According to LAK, HfGa3 (space group Fmmm) has a reflectivity R(λ = 589 nm) of 51.24 %, a n at 589 nm of 5.012, an extinction coefficient at 589 nm of 2.231, a n at 193 nm of 1.127 and an extinction coefficient at 193 nm of 2.664.

According to LDA, B2 ruthenium aluminide (space group Pm-3m) (remark: doubtful) has a reflectivity R(λ = 589 nm) of 28.08 %, a n at 589 nm of 1.665 and an extinction coefficient at 589 nm of 1.469.